Compound & Space group & System & Method & Remark & Result \\
\hline
ZnSiP2 & P3m1 & (11-20) surface, 5.6 Å film & PBEsol & - & surface formation energy 0.7 J/m² \\
Ge₂PbSiN₄O₂ & P1 & - & mBJ & doubtful & hole effective mass (harmonic mean over directions) 2.507 m₀ \\
MgHfSi₂O₇ & C2 & Ga-for-Si substitution, 1/6 substitution & r2SCAN & - & total spin magnetic moment of the cell 1 μB; largest on-site spin moment 0.149 μB \\
CdSnSb₂ & P3m1 & - & PBEsol & without LO-TO splitting & highest optical phonon frequency at Γ 182 cm^-1 \\
ordered MgS₀.₅Te₀.₅ & P3m1 & - & r2SCAN & - & computed bandgap 2.1 eV \\
Si5GeN8 & Cc & Ce substituting for Si (site 2 of 5), 1 in 10 & HSE06 & - & computed largest Eg near the Fermi energy 3.623 eV; computed energy of the lowest unoccupied state relative to the highest occupied state 3.623 eV \\
WMo₂ & - & thin film exposing the (001) face, slab thickness ca. 13 Å, Miller indices {110} in the underlying cubic lattice, Ru substitution at the outermost Mo positions & PBE & - & electronic DOS in a window of about ±0.2 eV centered on the Fermi energy 1.163 states/eV per atom \\
Bi4Sb4Se3STe8 & - & sheet & SevenNet-0+D3(BJ) (machine-learned potential) & doubtful: the cell and its end members may not have kept one structure & mixing enthalpy ΔH_mix with respect to BiSbSeTe₂ and BiSbSTe₂ in the same 2D structure 0.101 meV atom⁻¹ \\
ordered Hf₀.₅Zr₀.₅Si & Pmc2₁ & (0 1 0) slab, t_film = 15.9 Å & PBE & - & electronic DOS in a window of about ±0.2 eV centered on the Fermi energy 0.574 states/eV per atom \\
TaMoS₄ & P6̄m2 & - & optB86b-vdW & - & electronic DOS in a window of about ±0.4 eV centered on the Fermi energy 0.333 states/eV per atom \\
Bi₂O₂Te & I4/mmm & neutral antisite Te on the Bi sublattice, periodic cell with 25 atoms & PBE & - & electronic DOS in a window of about ±0.4 eV centered on the Fermi energy 0.127 states/eV per atom \\
HfZrCl8 & P2 & - & r2SCAN & doubtful & hole effective mass (harmonic mean over directions) 1.879 m₀ \\